formula & symmetry & case & functional & remark & result \\
\hline
CsTlClI(110) surface & P4mm & film thickness 3.4 Å & WC & doubtful: it includes the strain energy of another functional's geometry & surface energy σ 0.13 J/m2 \\
SnGeCSi9 & Cm & - & PET-OMAD-S (machine-learned potential) & doubtful: the cell and its end members may not have kept one structure & alloy formation enthalpy from the Cm parent compounds SnGe2Si9 and SnC2Si9 -1.304 meV/atom \\
beta-germanium(IV) nitride(0001) surface & - & film thickness 6.2 Å & DFT (LDA) & - & theoretical smallest direct gap 1.161 eV \\
ordered Ga0.5Al0.5N & Pmc21 & - & HSE06@PBE & - & theoretical smallest direct gap 4.125 eV \\
TeSe5 & P1 & - & PET-OMAD-S+D3(BJ) (machine-learned potential) & - & frequency of the highest optical mode at Γ in the computed cell 234.8 cm^-1 \\
C14 TaCo2 & P63/mmc & (10-10) surface, 8.1 Å film & DFT (r2SCAN) & doubtful: the average over energy may be far from the value at the Fermi level itself, and can even change the other way & density of states N(E) averaged over approximately E_F ± 0.2 eV 1.308 states/eV per atom \\
TiGeSi & F222 & - & r2SCAN+SOC & - & density of states N(E) averaged over approximately E_F ± 0.4 eV 0.343 states/eV per atom \\
carborundum & C2/m & boron dopant on a silicon site (3-fold site), 1 out of 36 & DFT (r2SCAN) & - & unit-cell edge length a 10.10 Å; cell length b 3.072 Å; c 5.582 Å; average of the 3 shortest interatomic distances from the doping site 1.762 Å; ΔV/V (per-atom volumes) -1.208 % \\